When KBrCl2 [R-3m] is calculated with PBEsol, the elastic constant C13 is 7.74 GPa, the elastic constant C33 is 28.91 GPa, the elastic constant C44 is 7.18 GPa, the Poisson's ratio (Hill average) is 0.363, the longitudinal speed of sound in a polycrystal is 2.656 km/s and the transverse speed of sound in a polycrystal is 1.231 km/s.
When ordered AlP0.4Sb0.6 [I-4m2] is calculated with PBEsol, the elastic constant C13 is 48.48 GPa, the elastic constant C33 is 93.78 GPa, the elastic constant C44 is 42.33 GPa, the Poisson's ratio (Hill average) is 0.276, the Vickers hardness (empirical estimate) is 5.114 GPa and the longitudinal speed of sound in a polycrystal is 5.454 km/s.
When Ca2HgI4 [R-3m] is calculated with rVV10, the elastic constant C13 is 8.83 GPa, the elastic constant C33 is 19.64 GPa, the elastic constant C44 is 6.60 GPa and the Poisson's ratio (Hill average) is 0.277.
When Mg2CdZn2S5 [I-4m2] is calculated with PBEsol, the elastic constant C13 is 56.96 GPa, the elastic constant C33 is 86.49 GPa, the elastic constant C44 is 31.71 GPa, the Poisson's ratio (Hill average) is 0.344, the longitudinal speed of sound in a polycrystal is 5.263 km/s and the transverse speed of sound in a polycrystal is 2.563 km/s.
We ran HSE06 on WRu2Ni [P4/mmm] and found that its elastic constant C13 is 268.5 GPa, its elastic constant C33 is 472.0 GPa, its elastic constant C44 is 226.7 GPa, its Poisson's ratio (Hill average) is 0.272, its longitudinal speed of sound in a polycrystal is 6.309 km/s and its transverse speed of sound in a polycrystal is 3.533 km/s.
When ZrGaAl2 [I4/mmm] is calculated with HSE06, the elastic constant C13 is 43.04 GPa, the elastic constant C33 is 221.1 GPa, the elastic constant C44 is 92.73 GPa, the Poisson's ratio (Hill average) is 0.183, the longitudinal speed of sound in a polycrystal is 6.684 km/s and the transverse speed of sound in a polycrystal is 4.164 km/s.
We ran PBEsol on Sr3Sc2Cu2O5Se2 [I4/mmm] and found that its elastic constant C13 is 59.19 GPa, its elastic constant C33 is 116.5 GPa, its elastic constant C44 is 21.22 GPa, its Poisson's ratio (Hill average) is 0.335, its longitudinal speed of sound in a polycrystal is 5.138 km/s and its transverse speed of sound in a polycrystal is 2.559 km/s.
We ran PBEsol on ordered Sc0.5Ga0.25Al0.25N [I-4] and found that its elastic constant C13 is 150.2 GPa, its elastic constant C33 is 187.6 GPa, its elastic constant C44 is 98.53 GPa, its Poisson's ratio (Hill average) is 0.349, its longitudinal speed of sound in a polycrystal is 7.744 km/s and its transverse speed of sound in a polycrystal is 3.727 km/s.
We ran GFN1-xTB (tight binding) on Mo3S3Se2Te [P3m1] (remark: doubtful: it relaxed to a cell whose proportions differ from the given one's by over 8%) and found that its elastic constant C13 is 15.72 GPa, its elastic constant C33 is 105.3 GPa, its elastic constant C44 is 14.06 GPa and its Poisson's ratio (Hill average) is 0.251.
We ran PBEsol on ordered Mg0.5Zn0.5SnO3 [R3] and found that its elastic constant C13 is 89.59 GPa, its elastic constant C33 is 218.9 GPa, its elastic constant C44 is 49.40 GPa, its Poisson's ratio (Hill average) is 0.320, its longitudinal speed of sound in a polycrystal is 6.239 km/s and its transverse speed of sound in a polycrystal is 3.207 km/s.
When Ti2NbBi [P4/mmm] is calculated with PBEsol, the elastic constant C13 is 76.86 GPa, the elastic constant C33 is 233.8 GPa, the elastic constant C44 is 64.12 GPa, the Poisson's ratio (Hill average) is 0.285, the longitudinal speed of sound in a polycrystal is 4.872 km/s and the transverse speed of sound in a polycrystal is 2.670 km/s.
We ran LDA+U on copper selenophosphate [I-42m] and found that its elastic constant C13 is 66.94 GPa, its elastic constant C33 is 101.5 GPa, its elastic constant C44 is 42.04 GPa, its Poisson's ratio (Hill average) is 0.330, its longitudinal speed of sound in a polycrystal is 4.576 km/s and its transverse speed of sound in a polycrystal is 2.307 km/s.